Within r2SCAN+rVV10, a surface Ru atom (bonded to H and 9 Ru; level with the adsorbate-free surface's top heavy atom; one of 2 alike) beside the adsorbed product of the step Et* → CH2=CH2* + H* (earlier: Et is adsorbed alone) on clean (0001) surface of ruthenium (coverage 0.99 per nm²) (remark: the product may have lower forms) is found to have a bond length Ru-H of 1.90 Å, a shortest bond length Ru-Ru of 2.58 Å and a longest bond length Ru-Ru of 2.80 Å.